compound; symmetry; system; lab value; functional; remark; result
4H-SiC; -; P_Si-V_Si complex, Si h site and Si k site, spin polarization 2 μB at q=+1, 3 μB at q=0, metastable atomic arrangement at q=+1; -; r2SCAN meta-GGA; "the same atoms are lower as another defect; may be a broken-symmetry spin state; the spin is unsure; this method missed its lab check"; "E(+/0) - E_VBM 0.40 eV; E_CBM - E(+/0) 2.21 eV"
beta-Si3N4; P63/m; Mg on Si's site next to Si on N's site, in its lowest form at each charge; -; DD-r²SCAN; not checked against measurements; "E(+/0) - E_VBM 3.59 eV; pressure derivative of the (+1/0) level position above the valence-band maximum 27 meV/GPa; pressure coefficient of the energy separation from the (+1/0) level up to the CBM -13 meV/GPa"
tetragonal SrTiO3; -; Ag_Ti, spin-polarized, total moment 1 μB at charge state -2 and 0 μB at charge state -3; -; HSE06 hybrid DFT; "depends on the cell's size; may include a distortion of the host itself"; "E(2-/3-) - E_VBM 2.16 eV; E_CBM - E(2-/3-) 1.20 eV"
InGaZnO4; P2/m; Mg_Zn-F_i complex, cation-ordered structure, total magnetic moment 2 μB for q = +1 and 1 μB for q = 0, metastable configuration at q = 0; -; HSE06 hybrid DFT; "the same atoms are lower as another defect; the spin is unsure"; "E(+/0) - E_VBM 0.46 eV; E_CBM - E(+/0) 2.56 eV"
ordered Hf0.5Zr0.5O2; Cmmm; Ag_Hf; -; G0W0@r²SCAN + r²SCAN relaxation energies; "less sure for a partly filled d or f shell; the host's gap may be too narrow; not converged with the cell's size; not checked against measurements"; "E(+/0) - E_VBM 0.90 eV; E(2-/3-) - E_VBM 2.77 eV"
H adatom on a freestanding TiS3 monolayer; -; -; -; HSE06 hybrid DFT; "depends on the cell's size; the same atoms are lower as another defect; such values missed their lab check"; "E(+/0) - E_VBM 0.64 eV; E_CBM - E(+/0) 0.45 eV; (+1/0) transition level referenced to vacuum -5.13 eV"
c-BN; -; Ir_B; -; HSE06 hybrid DFT; "spin-orbit coupling matters here, and is left out; less sure for a partly filled d or f shell; a charge may not be stable; the host's gap may be too narrow"; "E(-/2-) - E_VBM 5.54 eV; E_CBM - E(-/2-) 0.25 eV"
Cr adatom on a freestanding 1T-phase SnS2 monolayer; -; -; -; rev-vdW-DF2; "at one charge the adatom has sunk in, nearly as a split interstitial; such values missed their lab check"; "E(2+/+) - E_VBM -0.01 eV; E_CBM - E(2+/+) 1.49 eV; (+2/+1) transition level referenced to vacuum -6.96 eV"
zinc blende GaAs; F-43m; Se_As-V_Ga complex, most stable geometry for each charge state; -; HSE06 hybrid DFT; the spin is unsure; "E(0/-) - E_VBM 0.27 eV; pressure derivative of the (0/-1) level position above the valence-band maximum -7 meV/GPa; pressure coefficient of the energy separation from the (0/-1) level up to the CBM 124 meV/GPa"
low quartz (SiO2); -; Al_Si-F_i complex, spin-polarized, total moment 1 μB at charge state +1 and 0 μB at charge state 0; -; HSE06 hybrid DFT; the same atoms are lower as another defect; "E(+/0) - E_VBM 0.12 eV; E_CBM - E(+/0) 7.70 eV"
ordered GeSe0.75S0.25; P-1; Li_Ge, ordered alloy, Wyckoff position 2i with 1 S and 2 Se neighbors at an average distance of 2.53 Å; -; HSE06 + a hydrogenic model with r²SCAN's band mass; not checked against measurements; "E(0/-) - E_VBM 0.04 eV; E_CBM - E(0/-) 1.42 eV"
corundum (Al2O3); -; As_O; -; r²SCAN with HSE06 band edges; "an unsure finite-size correction; the host's gap may be too narrow; this method missed its lab check"; "E(5+/4+) - E_VBM 2.28 eV; E_CBM - E(5+/4+) 5.83 eV; E(4+/3+) - E_VBM 3.10 eV; E_CBM - E(4+/3+) 5.01 eV"
zinc blende BP; -; Sr_B; -; DD-RSH-CAM; "not converged with the cell's size; this method missed its lab check"; "E(+/0) - E_VBM 0.48 eV; E_CBM - E(+/0) 1.47 eV; E(0/-) - E_VBM 1.07 eV; E_CBM - E(0/-) 0.89 eV"
Ag atom inserted into amorphous HfO2; -; average of the lowest-energy sites of the cells; -; r2SCAN meta-GGA; "not checked against measurements; a learned potential made the glass; an electronic state is unsure"; E(+/-) - E_VBM 3.20 eV
ordered AlSb0.5As0.5; P-4m2; W_Al, atomically ordered alloy; -; r²SCAN+rVV10 with HSE06 band edges; "spin-orbit coupling matters here, and is left out; less sure for a partly filled d or f shell"; "E(+/0) - E_VBM 0.91 eV; E_CBM - E(+/0) 0.42 eV"
zinc-blende ZnS; F-43m; Br on S's site; -; HSE06 + a hydrogenic model with r²SCAN's band mass; "the host's gap may be too narrow; this method missed its lab check"; "E(+/0) - E_VBM 3.34 eV; E_CBM - E(+/0) 0.04 eV"
WO3; P21/c; Pt_i; -; HSE06 hybrid DFT; "a lower state may be missing; spin-orbit coupling matters here, and is left out; less sure for a partly filled d or f shell; an unsure finite-size correction; a charge may not be stable; the carriers may be the host's own; the host's gap is unsure; this method missed its lab check"; "E(6+/5+) - E_VBM 0.30 eV; E_CBM - E(6+/5+) 2.86 eV"
an extra Ir atom in amorphous SiO2 with one OH group to six Si; -; mean over cells' lowest sites; -; r2SCAN meta-GGA; "not checked against measurements; the glass is a bond-switching model"; "E(2+/+) - E_VBM 0.96 eV; E(+/0) - E_VBM 2.43 eV; E(0/-) - E_VBM 3.88 eV"
wurtzite AlN; P63mc; Al-site vanadium, most stable geometry for each charge state; -; DD-r²SCAN; not checked against measurements; "E(+/0) - E_VBM 2.59 eV; pressure derivative of the (+1/0) level position above the valence-band maximum 14 meV/GPa; pressure coefficient of the energy separation from the (+1/0) level up to the CBM 30 meV/GPa"
zinc blende Si0.5Ge0.5; -; Ir_Si, chemically ordered alloy, total spin moment of 1 μ_B in the 0 charge state and 0 μ_B in the -1 charge state; -; HSE06 hybrid DFT; "the same atoms are lower as another defect; the spin is unsure"; "E(0/-) - E_VBM 0.83 eV; E_CBM - E(0/-) 0.26 eV"
tetragonal PbTiO3; P4mm; Pd_Ti; -; HSE06 hybrid DFT; "less sure for a partly filled d or f shell; the host's gap is unsure"; "E(0/-) - E_VBM 0.89 eV; E_CBM - E(0/-) 2.22 eV; E(-/2-) - E_VBM 1.15 eV; E_CBM - E(-/2-) 1.96 eV"
rhombohedral LaAlO3; R-3c; Mo_Al; -; DD-RSH-CAM; "less sure for a partly filled d or f shell; r2SCAN misplaces the host's 4f levels; the host's gap may be too wide"; "E(3+/2+) - E_VBM 2.52 eV; E_CBM - E(3+/2+) 3.90 eV; E(2+/+) - E_VBM 3.16 eV; E_CBM - E(2+/+) 3.26 eV; E(+/0) - E_VBM 3.83 eV; E_CBM - E(+/0) 2.59 eV"
rock salt MgO; -; Fe_Mg, spin-polarized, total moment 4 μB at charge state +2 and 5 μB at charge state +1; MgO (Fm-3m): defect level below the conduction band = 3.31 eV (for Fe, donor, Fe2+ to Fe3+ on Mg site, thermal ionisation, bulk), defect level below the conduction band = 3.3 eV (single crystal, for Fe, donor, Fe2+/Fe3+ on Mg site, high-temperature conductivity); r2SCAN meta-GGA; this method missed its lab check; "E(2+/+) - E_VBM 0.07 eV; E_CBM - E(2+/+) 5.62 eV"
MgZnSe2; P-4m2; interstitial Mo, an ordered alloy; -; r²SCAN+rVV10 with HSE06 band edges; "a lower state may be missing; less sure for a partly filled d or f shell; the host's gap may be too narrow"; "E(2+/+) - E_VBM 1.54 eV; E_CBM - E(2+/+) 1.40 eV; E(+/0) - E_VBM 2.47 eV; E_CBM - E(+/0) 0.47 eV; E(0/-) - E_VBM 2.74 eV; E_CBM - E(0/-) 0.20 eV"
ordered Ga0.5Al0.5Sb; P-4m2; W_Al, atomically ordered alloy; -; DD-RSH-CAM; "spin-orbit coupling matters here, and is left out; less sure for a partly filled d or f shell; a charge may not be stable"; "E(0/-) - E_VBM 1.12 eV; E_CBM - E(0/-) 0.04 eV"
zinc blende InP; F-43m; O_P-Si_In complex, most stable geometry for each charge state; -; r2SCAN meta-GGA; -; "E(2+/0) - E_VBM 0.45 eV; pressure derivative of the (+2/0) level position above the valence-band maximum -67 meV/GPa; pressure coefficient of the energy separation from the (+2/0) level up to the CBM 153 meV/GPa"
ordered Ga0.25Al0.75P; P-43m; O_P, atomically ordered alloy; -; DD-RSH-CAM; "a charge may not be stable; this method missed its lab check"; "E(+/0) - E_VBM 1.72 eV; E_CBM - E(+/0) 0.74 eV; E(0/-) - E_VBM 1.87 eV; E_CBM - E(0/-) 0.59 eV"
Mo atom inserted into amorphous Ge2As3Se5; -; average of the lowest-energy sites of the cells; -; PBEsol on r²SCAN geometries; "not checked against measurements; a learned potential made the glass; the guest binds to a flaw of the glass in some cells; this method may prefer other sites; inside a band"; E(3+/0) - E_VBM -0.06 eV
β-Ga2O3; C2/m; Ca on Ga's site next to a vacancy of Ga, on the Ga site with 4 O neighbours at a mean 1.84 Å and the Ga site with 6 O neighbours at a mean 2.00 Å, net spin 2 μB at charge +2 and 1 μB at charge +1, in a metastable form at charge +2 and +1; -; HSE06 hybrid DFT; "one charge is never the lowest (negative U); the same atoms are lower as another defect; may be a broken-symmetry spin state"; "E(2+/+) - E_VBM 0.21 eV; E_CBM - E(2+/+) 4.00 eV"
monoclinic ZrO2; P21/c; Cl_O-Mg_Zr complex, most stable geometry for each charge state; -; HSE06 hybrid DFT; not checked against measurements; "E(-/2-) - E_VBM 5.21 eV; pressure derivative of the (-1/-2) level position above the valence-band maximum 9 meV/GPa; pressure coefficient of the energy separation from the (-1/-2) level up to the CBM -12 meV/GPa"
3C-GaP; -; As_i; -; G0W0@r²SCAN + r²SCAN relaxation energies; "a lower state may be missing; the guest may have taken a host atom's site; not converged with the cell's size; not checked against measurements"; E(+/0) - E_VBM 0.75 eV
ceria (CeO2); -; Ir_Ce; -; HSE06 hybrid DFT; "spin-orbit coupling matters here, and is left out; less sure for a partly filled d or f shell; r2SCAN misplaces the host's 4f levels; a charge may not be stable; the host's gap may be too narrow"; "E(2-/3-) - E_VBM 2.89 eV; E_CBM - E(2-/3-) 0.74 eV"